[PBEsol, with HSE06's band energies] trigonal AlTe (aluminum monotelluride) [P-3m1, #164], carriers: electrons: acoustic phonon contribution to electron resistivity (to the nearest 5%) = 20 %, HSE06 electron DOS effective mass = 1.18 m0
[PBEsol, with HSE06's band energies] hexagonal WMoSe2S2 [P-6m2, #187], carriers: electrons: acoustic phonon contribution to electron resistivity (to the nearest 5%) = 30 %, HSE06 electron DOS effective mass = 1.46 m0